{"formula": "Y6ScGaN8 (yttrium scandium gallium nitride)", "sg": "P2/m, no. 10", "xc": "SOGGA11-X", "theoretical band-gap energy [eV]": 3.02}
{"formula": "CoRuNi16 intermetallic", "sg": "C2/m, no. 12", "case": "same cell size and shape as CoRuCu16", "xc": "HSE12s", "theoretical band-gap energy [eV]": 0.00}